Computed values

formula & space group & case & functional & remark & result \\
\hline
CaOsCuH6 & R3m & - & DFT (r2SCAN) & - & volume 9.5 Å³ per atom \\
Au(NH3)Br & P21/m & - & r2SCAN+D4 & - & frequency of the lowest-lying optic mode at the zone centre 22 cm-1; highest optical phonon frequency for q → 0 including the nonanalytic term 3547 cm-1 \\
Cs2Li3Br5 & C2/m & - & hybrid DFT (HSE06) & - & computed E_gap 5.70 eV \\
NdIrPt2Be2 & No. 191 & - & r2SCAN+rVV10 & - & max. eigenvalue of the ωp tensor 7.47 eV; ħω_p,max − ħω_p,min 4.12 eV \\
Y3In & No. 221 & - & r2SCAN, for the best-conducting or the mean polarisation & - & energy ħω_pl of the lowest plasma resonance (highest-conductivity or mean polarisation) 12.62 eV \\
Cr2UO6 & No. 162 & - & r2SCAN+U & - & net magnetic moment μ 0.00 μB per atom \\
Rb2AgYF6 & No. 87 & - & DFT (r2SCAN) & - & mass per unit volume 4.34 g/cm^3; energy relative to competing phases 39 meV atom⁻¹; atomization energy per atom 4.57 eV/atom \\
NaTlBi2S4 & No. 10 & - & r2SCAN+rVV10 & - & volume 25.4 Å³ per atom \\
LaPaN2Se & No. 99 & temperature: 300 & DFT (r2SCAN) & - & four-phonon scattering fraction for heat-carrying modes at 300 K from the Boltzmann transport equation with r2SCAN 6 %; phonon mean-free-path at a normalised accumulated thermal conductivity of 0.5 at 300 K (Peierls–Boltzmann equation, r²SCAN) 51.9 nm \\
Ba2ZnBi2 & No. 72 & - & a learned potential, quasi-harmonic to first order, on a structure that the potential relaxed and DFT didn't & - & αL (directional avg., 300 K, ML potential) 16.5 10⁻⁶/K; average coefficient of linear thermal expansion between 300 and 1000 K from a machine-learned interatomic potential 16.7 10⁻⁶/K; average Grüneisen parameter at 300 K from a machine-learning potential 1.49; αV KT (300 K, ML potential) 1.66 MPa/K; a-axis CTE at 300 K (MLIP) 15.6 10⁻⁶/K; b-axis CTE at 300 K (ML potential) 17.1 10⁻⁶/K \\
Sb(TeO3)Br & P3m1 & - & r2SCAN+rVV10 & - & mass per unit volume 5.41 g/cm^3; energy relative to competing phases 96 meV atom⁻¹; atomization energy per atom 3.62 eV/atom \\
PbSb2S4 & No. 166 & - & r2SCAN+rVV10 & - & exfoliation energy 17.6 meV Å⁻² \\
TlSbSe2 & R-3m & - & DFT (r2SCAN) & - & mass per unit volume 6.97 g/cm^3; atomization energy per atom 2.81 eV/atom \\
Cs3MoN3 & No. 12 & temperature: 300 & Boltzmann equation in PET-MAD, on a structure that the potential relaxed and DFT didn't & - & average κL at 300 K (MLIP, BTE) 0.57 W/mK; lattice thermal conductivity along the most conductive direction at 300 K from the Boltzmann transport equation with a machine-learned potential 0.75 W/mK; Boltzmann-transport lattice thermal conductivity κl along the poorest-conducting direction at 300 K from a machine-learned force field 0.42 W/mK; ratio of maximum to minimum directional lattice thermal conductivity at 300 K from the Boltzmann transport equation with a machine learning interatomic potential 1.77; average isotopically pure lattice thermal conductivity at 300 K (BTE, machine-learning potential) 0.58 W/mK; mean ratio of phonon linewidth to phonon frequency at 300 K from the Boltzmann equation with MLIP force constants 6.6 % \\
BaMg2Ge2 & No. 129 & - & DFT (r2SCAN) & - & mass per unit volume 4.44 g/cm^3; energy relative to competing phases 34 meV atom⁻¹; atomization energy per atom 3.17 eV/atom; density of states at the Fermi level 0.25 per eV per atom \\
K3Si3B2O10Cl & No. 18 & - & the Bethe-Salpeter equation (on r2SCAN's bands) & - & total oscillator strength f_tot of the first bright exciton 0.51 per nm³; ΔEST 229.7 meV; oscillator strength f of the lowest-energy bright exciton, maximized over light polarization 1.5 per nm³; BSE binding energy of the lowest singlet exciton 1.068 eV; splitting between the lowest singlet and the lowest bright exciton 0.000 meV; energy spacing from the lowest singlet exciton (S1) to the first nondark one 0.000 meV \\
LiBaBr3 & Ama2 & - & hybrid DFT (HSE06) & - & computed minimum direct band gap 5.49 eV \\
Na2PtH6 & No. 225 & - & DFT (r2SCAN) & - & conduction-band density of states effective mass 0.89 m_0; minimum directional electron effective mass 0.43 m_0; largest principal value of the conduction-band effective mass tensor 0.43 m_0; interband spacing to the next-higher band at the electron band edge 3.81 eV; hole DOS mass 9.05 m_0; mh* along the lightest direction 1.17 m_0 \\
CsCo2As2 & No. 139 & - & DFT (r2SCAN) & - & E_form -0.37 eV/atom \\
H2B2P2O9 & No. 5 & - & DFT (r2SCAN) & - & E_form -2.16 eV/atom \\
SrPd2Si2 & No. 139 & - & DFT (PBEsol) & - & mass per unit volume 6.55 g/cm^3; density of states at the Fermi level 0.57 per eV per atom \\
CsSbO2 & No. 15 & - & r2SCAN+rVV10 & - & hole effective mass in the heaviest direction 17.14 m_0; splitting between the top two valence bands at the VBM 1.19 eV; minimum CB to CB+1 separation ΔE_min around the CBM 0.83 eV; smallest separation ΔE_min to the next band for near-edge hole states 0.93 eV; magnitude of the exchange splitting of the conduction band edge 0.00 eV; splitting between the spin-up and spin-down valence band maxima 0.00 eV \\
LiMo2Te4F & No. 194 & - & r2SCAN+rVV10 with independent particles and HSE06's gap, where absorption reaches 1 per μm & by direct transitions alone, 0.11 eV above the indirect gap & photon energy at which the absorption coefficient reaches 1 μm⁻¹ 1.61 eV \\
Cu3GaS4 & No. 121 & - & DFT (r2SCAN) & - & E_form -0.52 eV/atom \\